transition-state theory on r²SCAN+rVV10 run on amorphous SiO₂ surface bearing 4.1 OH groups per nm², reaction C4H10O3P* + H* → C4H10 + HO3P* at a full inhibitor layer of butylphosphonic acid (bound by BuPO3H2 + OH* → PC4H10O3* + H2O; 3.4 per nm²), in-plane cell area 1.45 nm² (remark: this method missed its lab check on layers' densities and losses; one patch of a glass that a learned potential made; other bonds change too; the loss may only thin the layer; the slab has a lower form; with estimated vibrations) finished: log10 of the net rate per site in s⁻¹, ignoring competing reactions (150 °C) = -26.2, log10 of the net rate per site in s⁻¹, ignoring competing reactions (250 °C) = -18.8, log10 of the net rate per site in s⁻¹, ignoring competing reactions (350 °C) = -13.7, log10 of the net rate per site in s⁻¹, ignoring competing reactions (450 °C) = -10.0
transition-state theory on rev-vdW-DF2//r²SCAN+rVV10 run on amorphous Al₂O₃ surface bearing 7.2 OH groups per nm², reaction O-H* + MoO2Cl2 → O-MoO2Cl* + HCl at a full inhibitor layer of acetylacetone (enol) (bound by Hacac + OH* → C5H7O2* + H2O; 3.6 per nm²), supercell area 1.11 nm², p_gas = 10 Pa (remark: not checked against measurements; one patch of a glass that a learned potential made; the slab has a lower form; with estimated vibrations) finished: log10 of the net rate per site in s⁻¹, ignoring competing reactions (250 °C) = -9.2, log10 of the net rate per site in s⁻¹, ignoring competing reactions (400 °C) = -7.3, log10 of the net rate per site in s⁻¹, ignoring competing reactions (550 °C) = -6.0